Calculated properties

When SbVSe4 (P-6m2, hexagonal) is calculated with LDA (remark: doubtful: it includes the strain energy of another functional's geometry), the E_f is -0.24 eV atom⁻¹.